First-principles data

- ordered In₀.₅Al₀.₅P (#26): DFT-HSE06 formation enthalpy -0.53 eV per atom